HSE06 gives ZrNb2AlC2 [P63/mmc] (remark: doubtful: it includes the strain energy of another functional's geometry) a formation energy per atom of -0.79 eV atom⁻¹. PET-MAD-S 1.6+D3(BJ) (machine-learned potential) gives CsMg4PAs2 [P4/mmm] a formation energy per atom of -0.84 eV atom⁻¹. HSE06 predicts that ordered Sn0.375Si0.125Ge0.5 [Amm2] (remark: doubtful: it includes the strain energy of another functional's geometry) has a formation energy per atom of 0.10 eV atom⁻¹. r2SCAN predicts that ZrPdSn [P63mc] has a formation energy per atom of -0.79 eV atom⁻¹. LDA gives InAlBSb3 [Cm] (remark: doubtful: it includes the strain energy of another functional's geometry) a formation energy per atom of 0.18 eV atom⁻¹. LDA predicts that Ni4CuAgAl6 [C2/m] (remark: doubtful: it includes the strain energy of another functional's geometry) has a formation energy per atom of -0.50 eV atom⁻¹. PBEsol gives VRuRhZn [F-43m] a formation energy per atom of -0.36 eV atom⁻¹. r2SCAN+D4 predicts that Sr2Zn2OSe2F2 [I4/mmm] has a formation energy per atom of -2.41 eV atom⁻¹. HSE06 predicts that TiAgAl2 [P4mm] (remark: doubtful: it includes the strain energy of another functional's geometry) has a formation energy per atom of -0.10 eV atom⁻¹. LDA predicts that CaIrRuGe2 [I-4m2] (remark: doubtful: it includes the strain energy of another functional's geometry) has a formation energy per atom of -0.62 eV atom⁻¹. mBEEF predicts that ScRhCd4 [F-43m] has a formation energy per atom of -0.12 eV atom⁻¹. optB88-vdW gives Ba2CuZnGe2 [P-6m2] a formation energy per atom of -0.49 eV atom⁻¹.